Simulation summary

## CuMnSeTe (Cm, No. 8), neutral Cu_Mn center, relative to the pure elements, supercell of 32 atoms
PET-OMat-S (machine-learned potential) results
E_form: 0.4 eV

## delafossite copper indium oxide (R-3m, No. 166), Lu_In center, 1 of 7 replaced
DFT-r2SCAN results
substitution energy: -4.8 eV

## As2BaLaNi2 (P-3m1, No. 164)
PBEsol+DMFT results
theoretical E_gap: 0.0 eV

## I6Mg2V (C2/m, No. 12), ultrathin sheet, layer count 2
HSE12 results
theoretical E_gap: 4.4 eV

## BaKSb (F-43m, No. 216)
DFT-PBEsol results
mean atomic volume: 45 Å³/atom

## IrNiScTi(110) (F-43m, No. 216), slab thickness = 8.8 Å
PBEsol+DMFT results
maximum dynamically screened moment of a d shell in the paramagnetic state: 0.233 μB
largest instantaneous d-shell moment m_inst: 1.625 μB
mass enhancement factor: 1.212

## ordered In0.25Al0.75P0.5As0.5 (Amm2, No. 38), neutral Va_Al center (site 1 of 2), relative to the pure elements, supercell of 32 atoms
DFT (LDA) results
remark: doubtful: it includes the strain energy of another functional's geometry
E_form: 3.6 eV

## Co8Ge (I4/mmm, No. 139), neutral Va_Co center (next to 11 Co and 1 Ge), in the germanium-rich limit, using a cell of 27 atoms
DFT-PBEsol results
E_form: 1.9 eV

## CaMg4Pd2(001) (P42/mnm, No. 136), slab thickness = 4.4 Å
r2SCAN+rVV10 results
work function Φ: 3.4 eV

## W5Al2C3 (R-3m), Re substituting for W (site 3 of 3), 1 in 20
r2SCAN+rVV10 results
remark: doubtful: the cells may differ in a second way, such as a distortion that only some of them made, so their differences needn't come from the stated change
substitution energy: -0.1 eV

## CrHf2N3(001) (I4/mmm, No. 139), slab thickness = 19.7 Å
DFT-HSE06 results
remark: doubtful: it includes the strain energy of another functional's geometry
E_surf: 1.1 J/m^2

## ZrIrSn (P-62c), Au substituting for Ir (10-fold site), 1 in 12
HSE03 results
mean density of states in a window of roughly ±0.4 eV centred on EF: 0.267 states/eV per atom

## ordered Cd0.75Zn0.25S0.125Se0.875 (P3m1, No. 156)
DD-r2SCANH results
theoretical widest gap in the density of states around EF: 2.021 eV
theoretical HOMO-LUMO gap: 2.021 eV

## MgCd4Se5 (I-4), (100) surface, 9.6 Å film
HISS results
electron affinity (EA): 4.4 eV

## Ta2W2S3Se5 (P3m1)
MVS results
mean density of states in a window of roughly ±0.4 eV centred on EF: 0.318 states/eV per atom

## Al3La2Zn5 (C222, No. 21), Ga_Al center (5-fold site), 1 of 9 replaced
DFT-r2SCAN results
mean density of states in a window of roughly ±0.4 eV centred on EF: 0.398 states/eV per atom

## AuCoHf2(001) (P21/m, No. 11), slab thickness = 12.2 Å
DFT-HSE06 results
theoretical E_gap: 0.0 eV

## Zn2In2S5 (R3m)
r2SCAN+D3(BJ) results
E_f: -0.9 eV atom⁻¹

## Sr2AlNbO6 (Fm-3m), Na substituting for Nb, 1 in 4
DFT-PBEsol results
remark: doubtful: the moment doesn't fit the electron count, so bands are partly filled on this k-mesh
theoretical widest gap in the density of states around EF: 2.856 eV
theoretical HOMO-LUMO gap: 0.000 eV

## K6O2Se (P-31m, No. 162)
DFT-PBEsol results
E_f: -1.0 eV atom⁻¹

## lead telluride(11-20) (P63/mmc, No. 194), slab thickness = 13.5 Å
DFT (LDA) results
electron affinity (EA): 4.0 eV
experiment: PbTe (cubic, Fm-3m): electron affinity = 4.6 eV (298 K)

## Ag2O5Ru (I4mm, No. 107)
r2SCAN+D3(BJ) results
theoretical E_gap: 0.0 eV

## NpS2 (P4/nmm), As substituting for S (8-fold site), 1 in 16
DFT-HSE06 results
net spin magnetization integrated over the cell: 30.99 μB
largest local magnetic moment (spin contribution): 3.524 μB

## HfN4TaTi2 (P3m1, No. 156), Zr_Ta center (site 1 of 2), 16.7% Zr substitution
r2SCAN+D3(BJ) results
mean density of states in a window of roughly ±0.4 eV centred on EF: 0.353 states/eV per atom